DFT-PBE predicts that the (010) orthorhombic ordered Hf0.5Zr0.5O2 surface in Cmmm, no. 65 (10.4 Å thin film) has a surface energy σ of 1.05 J m⁻². rigid-ion Morse (force field) gives the (001) HT-clinoenstatite MgSiO3 surface (9.9 Å thin film) a surface energy σ of 1.55 J m⁻². DFT-PBE predicts that the (001) monoclinic Na3HF2 surface in C2/m, no. 12 (6.3 Å thin film) has a surface energy σ of 0.35 J m⁻². PBEsol+D3 predicts that the (010) orthorhombic LiBC5 surface in Amm2, no. 38 (7.6 Å thin film) (remark: doubtful: it includes the strain energy of another functional's geometry) has a surface energy σ of 3.78 J m⁻². DFT-PBE gives the (001) orthorhombic ordered Mg0.8Zn0.2O surface in Immm, no. 71 (15.1 Å thin film) a surface energy σ of 2.14 J m⁻². PET-OMAD-S (machine-learned potential) predicts that the (11-20) surface of Bi2Te3-type In2Te3 in R-3m (8.6 Å film) has a surface energy σ of 0.38 J m⁻². DFT (LDA) predicts that the (11-20) rhombohedral ZrSiC2 surface in R3m, no. 160 (9.9 Å thin film) (remark: doubtful: it includes the strain energy of another functional's geometry) has a surface energy σ of 1.49 J m⁻². MACE-MPA-0 (machine-learned potential) predicts that the (11-20) ferroelectric NbLiO3 surface in R3c, no. 161 (10.1 Å thin film) has a surface energy σ of 0.94 J m⁻².